Computed values

DD-r2SCANH gives Sn₂HfSiO₆ (space group No. 146) a calculated direct gap Eg,dir of 4.977 eV.

DFT-PBEsol predicts that ZrNiCuZn (space group No. 216) (remark: without LO-TO splitting) has a highest Γ-point phonon frequency of 227 cm-1.

DFT (LDA) predicts that NbAuZn₂ (space group No. 65) has a calculated bandgap energy of 0.00 eV.

DFT-HSE06 gives SnGe₅S₂Te₄ (space group No. 8) (under uniaxial strain of +2% in the [100] direction) a calculated direct gap Eg,dir of 0.696 eV, a total energy per atom referenced to zero strain of 1.355 meV/atom and a σ (uniaxial, tension positive) of 0.750 GPa.

DFT (LDA) predicts that diplatinum silicide (Pt₂Si) (space group No. 225) has a calculated bandgap energy of 0.00 eV.

DFT-r2SCAN gives Cd₂Zn₃Se₃Te₂ (space group No. 160) (+1% biaxial strain in (112̄0), no Poisson relaxation) an average nearest-neighbor distance of 2.571 Å, a min. Te–1NN distance of 2.638 Å and a first-shell Te bond distance (max.) of 2.823 Å.

DFT-PBEsol gives WNbGe₂Si₂ (space group No. 8) (remark: without LO-TO splitting) a highest Γ-point phonon frequency of 366 cm-1.

optPBE-vdW predicts that La₄S₂TeSeH₄ (space group No. 12) has a harmonic average of the effective mass of holes over crystal directions of 0.808 m0 and an E_mix (ref. La₂STeH₂ and La₂SSeH₂, both P3̄m1) of 10.37 meV/atom.

DFT-PBEsol gives 33R-SiC (space group R3m) (-1% biaxial strain in the (11-20) plane) a lattice parameter a of 3.059 Å, a lattice parameter c of 82.26 Å, a theoretical density of 3.274 g/cm³, an average nearest-neighbor distance of 1.872 Å, a min. C–1NN distance of 1.871 Å and a first-shell C bond distance (max.) of 1.880 Å. In the lab, unstrained SiC (33R, R3m) shows a = 3.073, c = 82.96 Å. In the lab, unstrained SiC (hexagonal, P63mc) shows a density of 3.21 g/cm³ (293 K).

BEEF-vdW predicts that Mo3Rh (space group Fm-3m) has a lowest q = 0 optical phonon frequency ν_opt (minus sign if imaginary) of -105.8 cm-1.

SCAN predicts that epsilon1-copper germanide (space group No. 59) (+3% biaxial strain in (010), no Poisson relaxation) has a DOS near EF (about ±0.2 eV) of 0.282 states/eV per atom.

DFT-r2SCAN gives Ca₂LiO₂Br (space group No. 166) a total (electronic + ionic) dielectric constant of 7.6.